Calculated properties

FePtCl6·6H2O [P-1] was studied in r2SCAN+U+rVV10 shifted to the HSE06 gap, where its principal refractive index at 589 nm (41° from b) equals 1.89, its index of refraction at 589 nm for light polarized perpendicular to the ab-plane equals 1.90 and its refractive index at 589 nm in a direction 47° from the a axis equals 1.91.
RbTlPaCl6 [P-31c] was studied in r2SCAN+rVV10 shifted to the HSE06 gap, where its ordinary-ray index of refraction at a wavelength of 589 nm equals 1.71 and its RI at 589 nm (along c) equals 1.68.
Cs5CaNi4F15 [P63/mmc] was studied in r2SCAN+U shifted to the HSE06 gap, where its ordinary-ray index of refraction at a wavelength of 589 nm equals 1.55 and its RI at 589 nm (along c) equals 1.56.
Rb4P2Se9 [C2/c] was studied in r2SCAN+rVV10 shifted to the HSE06 gap, where its refractive index at 589 nm in a direction 11° from the a axis equals 2.31, its index of refraction along b at a wavelength of 589 nm equals 2.37 and its 589 nm refractive index for polarization 14° off the c-axis equals 2.66.
Within r2SCAN shifted to the HSE06 gap+SOC, LiBiBr4 [C2/m] is found to have a refractive index at 589 nm in a direction 48° from the a axis of 2.41, an index of refraction along b at a wavelength of 589 nm of 2.51 and a 589 nm refractive index for polarization 19° off the c-axis of 2.62.
Within r2SCAN+rVV10 shifted to the HSE06 gap, Cs2RbInAs2 [Ibam] is found to have an index of refraction along a at a wavelength of 589 nm of 3.09, an index of refraction along b at a wavelength of 589 nm of 3.02 and a RI at 589 nm (along c) of 3.25.
HoMo2SbO9 [C2/c] was studied in r2SCAN shifted to the HSE06 gap, where its 589 nm refractive index for polarization 60° off the c-axis equals 2.09, its index of refraction along b at a wavelength of 589 nm equals 2.10 and its refractive index at 589 nm in a direction 26° from the a axis equals 2.13.
C7H8CuN4S2 [P-1] was studied in r2SCAN+rVV10 shifted to the HSE06 gap, where its refractive index at 589 nm in a direction 31° from the a axis equals 1.81, its principal refractive index at 589 nm (60° from b) equals 2.27 and its 589 nm refractive index for polarization 34° off the c-axis equals 2.65.
Within r2SCAN+U shifted to the HSE06 gap, V3O4F2 [Pc] is found to have a refractive index at 589 nm nearly parallel to a* of 2.58, a 589 nm refractive index for polarization 4° off the c-axis of 3.20 and an index of refraction along b at a wavelength of 589 nm of 4.06.
C8H5NO2 [P-1] was studied in r2SCAN+rVV10 shifted to the HSE06 gap, where its refractive index at 589 nm in a direction 29° from the a axis equals 1.54, its principal refractive index at 589 nm (40° from b) equals 2.03 and its 589 nm refractive index for polarization 45° off the c-axis equals 2.76.
Within r2SCAN shifted to the HSE06 gap, SrRuO4 [I41/a] is found to have an ordinary-ray index of refraction at a wavelength of 589 nm of 2.36 and a RI at 589 nm (along c) of 2.27.
Within r2SCAN+rVV10 shifted to the HSE06 gap, Na2LiGaI4 [P2/m] is found to have a refractive index at 589 nm in a direction 4° from the a axis of 2.18, an index of refraction along b at a wavelength of 589 nm of 2.19 and an index of refraction at 589 nm almost perpendicular to the ab-plane of 2.22.
Within r2SCAN+rVV10 shifted to the HSE06 gap, CsTm5Te8 [C2/m] is found to have a 589 nm refractive index for polarization 13° off the c-axis of 3.07, a refractive index at 589 nm in a direction 27° from the a axis of 3.19 and an index of refraction along b at a wavelength of 589 nm of 3.28.
Na2TmReN4 [Pmn21] was studied in r2SCAN shifted to the HSE06 gap, where its index of refraction along a at a wavelength of 589 nm equals 2.44, its index of refraction along b at a wavelength of 589 nm equals 2.25 and its RI at 589 nm (along c) equals 2.35.
Within r2SCAN+rVV10 shifted to the HSE06 gap, TlYIn2Br6 [R3] is found to have an ordinary-ray index of refraction at a wavelength of 589 nm of 2.22 and a RI at 589 nm (along c) of 2.17.
CaYAgTe3 [Cmcm] was studied in r2SCAN+rVV10 shifted to the HSE06 gap, where its index of refraction along a at a wavelength of 589 nm equals 3.30, its index of refraction along b at a wavelength of 589 nm equals 3.46 and its RI at 589 nm (along c) equals 3.31.
Y2MgHfO6 [R3] was studied in r2SCAN shifted to the HSE06 gap, where its ordinary-ray index of refraction at a wavelength of 589 nm equals 1.97 and its RI at 589 nm (along c) equals 1.92.
Rb2B2S5 [Pnma] was studied in r2SCAN+rVV10 shifted to the HSE06 gap, where its index of refraction along a at a wavelength of 589 nm equals 2.03, its index of refraction along b at a wavelength of 589 nm equals 1.70 and its RI at 589 nm (along c) equals 2.16.
Within r2SCAN shifted to the HSE06 gap, RbVO2(HPO4) [Pbca] is found to have an index of refraction along a at a wavelength of 589 nm of 1.94, an index of refraction along b at a wavelength of 589 nm of 1.81 and a RI at 589 nm (along c) of 1.74.
Within r2SCAN shifted to the HSE06 gap, Ta2Ir2SnGe [Pm] is found to have an index of refraction along b at a wavelength of 589 nm of 4.67, a refractive index at 589 nm in a direction 7° from the a axis of 4.68 and an index of refraction at 589 nm almost perpendicular to the ab-plane of 4.70.
Rb2NdTbS4 [P2/m] was studied in r2SCAN+rVV10 shifted to the HSE06 gap, where its index of refraction at 589 nm for light polarized perpendicular to the ab-plane equals 2.18, its index of refraction along b at a wavelength of 589 nm equals 2.31 and its index of refraction along a at a wavelength of 589 nm equals 2.31.
Within r2SCAN shifted to the HSE06 gap, KSr4(BO3)3 [Ama2] is found to have an index of refraction along a at a wavelength of 589 nm of 1.70, an index of refraction along b at a wavelength of 589 nm of 1.70 and a RI at 589 nm (along c) of 1.73.
Rb2HfI2Cl4 [I4/mmm] was studied in r2SCAN shifted to the HSE06 gap+SOC, where its ordinary-ray index of refraction at a wavelength of 589 nm equals 1.87 and its RI at 589 nm (along c) equals 1.99.
Within r2SCAN shifted to the HSE06 gap+SOC, Ca4BiSbS [I4mm] is found to have an ordinary-ray index of refraction at a wavelength of 589 nm of 3.63 and a RI at 589 nm (along c) of 3.55.
double perovskite Mn2FeSbO6 was studied in r2SCAN+U shifted to the HSE06 gap, where its refractive index at 589 nm in a direction 44° from the a axis equals 2.20, its 589 nm refractive index for polarization 13° off the c-axis equals 2.23 and its refractive index at 589 nm nearly normal to the ac plane equals 2.26.
Within r2SCAN+U shifted to the HSE06 gap, Mg14ZnCrO16 [Pmmm] is found to have an index of refraction along a at a wavelength of 589 nm of 1.85, an index of refraction along b at a wavelength of 589 nm of 1.73 and a RI at 589 nm (along c) of 1.76.
KNiFe(PO4)2 [P21/c] was studied in r2SCAN+U shifted to the HSE06 gap, where its refractive index at 589 nm nearly parallel to a* equals 1.72, its index of refraction along b at a wavelength of 589 nm equals 1.76 and its 589 nm refractive index for polarization 4° off the c-axis equals 1.78.
Within r2SCAN+U shifted to the HSE06 gap, BaZnVF7 [P21/c] is found to have an index of refraction along b at a wavelength of 589 nm of 1.55, a refractive index at 589 nm in a direction 21° from the a axis of 1.56 and a 589 nm refractive index for polarization 24° off the c-axis of 1.57.
In3MoO7 [P21] was studied in r2SCAN+U shifted to the HSE06 gap, where its 589 nm refractive index for polarization 8° off the c-axis equals 2.42, its index of refraction along b at a wavelength of 589 nm equals 2.43 and its refractive index at 589 nm nearly parallel to a* equals 2.64.
Within r2SCAN+rVV10 shifted to the HSE06 gap, RbErGeBr6 [P312] is found to have an ordinary-ray index of refraction at a wavelength of 589 nm of 2.00 and a RI at 589 nm (along c) of 1.94.
Within r2SCAN+rVV10 shifted to the HSE06 gap, RbGdHgSe3 [Cmcm] is found to have an index of refraction along a at a wavelength of 589 nm of 2.73, an index of refraction along b at a wavelength of 589 nm of 2.55 and a RI at 589 nm (along c) of 2.81.
Within r2SCAN+U+rVV10 shifted to the HSE06 gap, MnP5O15 [P21/m] is found to have an index of refraction along b at a wavelength of 589 nm of 1.74, a 589 nm refractive index for polarization 32° off the c-axis of 1.83 and a refractive index at 589 nm in a direction 19° from the a axis of 1.89.